Within LDA, CaSn2O3 (calcium tin oxide) [P4/nmm, no. 129] is found to have a lowest zone-center optical phonon frequency (negative if imaginary) of 37.83 cm-1.
GeSi5N8 [R-3m, no. 166] (-3% equibiaxial strain in (0001), other strain components zero) was studied in PBEsol, where its lowest zone-center optical phonon frequency (negative if imaginary) equals 233.0 cm-1, its direction-averaged optical dielectric constant equals 5.369, its long-wavelength index of refraction (isotropic average) equals 2.317 and its signed birefringence (n_ε − n_ω) equals 0.067.
Within Tersoff (force field), B4 ZnO is found to have a lowest zone-center optical phonon frequency (negative if imaginary) of 115.8 cm-1.
FePtSe2 [P-3m1] was studied in MACE-MPA-0 (machine-learned potential), where its lowest zone-center optical phonon frequency (negative if imaginary) equals -43.37 cm-1.